1. rock salt CsI(1 1 0) surface, 10.8 Å film: PBEsol ionisation energy 5.2 eV [experimental value: CsI (Pm-3m): ionisation energy 6.45 eV (photoelectric threshold)]
2. tetragonal ZnCdO<sub>2</sub> (No. 115), neutral vacant O site (Va<sub>O</sub>), under -2.4% of biaxial strain in the (001) plane (on the ordered crystal's own axes), 32-atom cell, from the pure elements: PBE (remark: doubtful: it includes the strain energy of another functional's geometry) defect formation enthalpy ΔH<sub>f</sub> 2.6 eV
3. monoclinic Ti<sub>3</sub>ZrSi<sub>4</sub> (No. 6), Al substitutional on Si (Al<sub>Si</sub>) (site 1 of 4), 3.12% Al: PBEsol density of electronic states g(E) within roughly 0.4 eV on either side of the Fermi level 0.397 states/eV per atom
4. orthorhombic Pd<sub>3</sub>Ir<sub>2</sub> (No. 71): PET-OMat-S (machine-learned potential) (remark: without LO-TO splitting) highest optical phonon frequency at Γ 202 cm-1
5. B2 ScAg (Pm-3m), (110) surface, 12.0 Å film: PBEsol average nearest-neighbor distance ⟨d<sub>NN</sub>⟩ 2.860 Å, slab thickness between the outermost nuclei 9.575 Å, shortest interatomic distance 2.800 Å
6. monoclinic Nb<sub>2</sub>Ta<sub>2</sub>AsP<sub>3</sub> (No. 5), Si substitutional on P (Si<sub>P</sub>) (next to 4 Nb and 2 Ta), 16.7% Si: r2SCAN a 4.775 Å, length of lattice vector b 11.47 Å, unit-cell parameter c 4.775 Å, doped-site bond distance d<sub>avg</sub>, averaged over the 6 nearest neighbours 2.597 Å, volumetric strain based on volume per atom 0.715 %
7. β-Ga<sub>2</sub>Se<sub>3</sub>(0 1 0) surface, 18.0 Å film: LDA (remark: doubtful: it includes the strain energy of another functional's geometry) γ<sub>surf</sub> 0.5 J m⁻²
8. zinc blende GaAs(1 1 0) surface (No. 216), 22.0 Å film: SCAN (remark: doubtful: it includes the strain energy of another functional's geometry) γ<sub>surf</sub> 0.7 J m⁻² [experimental value: surface energy 0.76 J/m² ((110) face, fracture surface energy)]